Computed values

* Sn_3 on clean β-Si₃N₄(0001), adsorbed without reacting with the surface: r²SCAN+rVV10 (remark: this method missed its lab check; the program warned about an electronic state; the surface is metastable, as it has a lower form) energy change on going from the flat-lying to the heaped or upright form 2.89 eV
* a C dangling bond (backed by three Si) with added F near the interface of SiO2 on the polar faces of 4H-SiC (model 3), 0.9 Å into the 4H-SiC from interface 2, the C face, (000-1), of 4H-SiC against SiO2: HSE06 (remark: one site in one model; the site was built around H, so may be tight; a lower structure may be missing; not checked against measurements) binding energy (positive if bound) relative to interstitial F 7.1 Å into the 4H-SiC, Fermi level at the VBM of 4H-SiC 3.63 eV, F binding energy, interstitial reference 7.1 Å into the 4H-SiC (positive = bound), EF at the 4H-SiC midgap 4.03 eV, E_bind(F) w.r.t. F_i 7.1 Å into 4H-SiC, positive if bound, EF at CBM(4H-SiC) 1.13 eV
* amorphous mixed oxide of indium, gallium and zinc in the atomic proportions 2:1:3, O atom (bonded to 1 In and 4 Zn; 2.81 Å from the defect) at interstitial H (charge -1; as a hydroxyl; nearest metals Zn at 2.3 Å, Zn at 2.4 Å, Zn at 2.5 Å, Zn at 2.6 Å and In at 2.8 Å): LAK on r²SCAN geometries (remark: such values missed their lab check; a learned potential made the glass; metals trap two of the electrons, and in HSE06 such forms are almost never as stable as charge +1; includes a lasting rearrangement of the glass) electric quadrupole coupling constant C_Q of the O-17 nucleus 3.00 MHz
* an S vacancy with added F near the interface of amorphous SiO2 on monolayer MoS2, 1.5 Å into the monolayer MoS2 from interface 1: HSE06+D3(BJ) (remark: one site in one model; a broken-symmetry spin state; not checked against measurements) detachment energy of fluorine as a free atom, with the charge state staying at -1 3.79 eV, binding energy (positive if bound) relative to a free F atom, Fermi level at the CBM of monolayer MoS₂ 3.79 eV